ωB97M-V/SMD//B3LYP-D4 gives wet-chemical oxidation of the Ge-Ge bond in the germanium model cluster GeH(GeH3)2-GeH3 by aqueous H2O2 containing HF (1 mol dm⁻³ preassociated etchant, 3 further water molecules treated explicitly, oxidation in one elementary step) (remark: this method missed its lab check; B3LYP-D4 and ωB97M-V disagree, so the saddle may be misplaced; probably too high, as this functional overestimates saddles with a long O-O bond; ωB97M-V's barriers for Ge and SiGe are far above those from measured etch rates) a Gibbs free energy barrier at 25 °C (largest rise from the reactants or any preceding minimum) of 160.5 kJ mol⁻¹ and a log10 of the pseudo-first-order Eyring rate constant per bond in s⁻¹ at 25 °C and 1 mol/L preassociated etchant of -15.3. r2SCAN+rVV10 predicts that a surface Si atom (bonded to 3 Si, and to C of the adsorbate; 0.2 Å above the adsorbate-free surface's top heavy atom) beside reacted GaMe3 (split into C2H6Ga (on Si) and CH3 (on Si)) on bare Si(111), with adatoms and rest atoms (2×2) (coverage 0.65 per nm²) (remark: the real surface's full reconstruction is left out; other products may be lower) has a silicon–silicon bond length of 2.47 Å and a silicon–carbon bond distance to the adsorbate of 1.88 Å.